{"compound": "SnSi4", "space_group": "C2/m", "method": "DFT-r2SCAN", "formation energy [eV per atom]": 0.1}
{"compound": "Nb3Ni2 intermetallic", "space_group": "I4/mmm", "method": "r²SCAN+rVV10", "formation energy [eV per atom]": -0.1}
{"compound": "C3SiTaTi", "space_group": "P3m1", "method": "DFT-PBEsol", "formation energy [eV per atom]": 0.0}
{"compound": "barium strontium tin selenide (BaSrSn2Se6)", "space_group": "Amm2", "method": "DFT (LDA)", "formation energy [eV per atom]": -1.1}
{"compound": "barium tungsten nitride (BaWN3)", "space_group": "C2/m", "method": "TPSS", "remark": "doubtful: it includes the strain energy of another functional's geometry", "formation energy [eV per atom]": -0.6}
{"compound": "ThCr2Si2-type Co2Si2Sr", "space_group": "I4/mmm", "method": "DFT-PBEsol", "formation energy [eV per atom]": -0.6}
{"compound": "barium ruthenium nickel arsenide (BaRuNiAs2)", "space_group": "I-4m2", "method": "SevenNet-0 (machine-learned potential)", "remark": "doubtful: it relaxed to a cell whose proportions differ from the given one's by over 8%", "formation energy [eV per atom]": -0.7}
{"compound": "KAcTe2", "space_group": "P63/mmc", "method": "PBEsol+SOC", "remark": "doubtful: it includes the strain energy of another functional's geometry", "formation energy [eV per atom]": -1.4}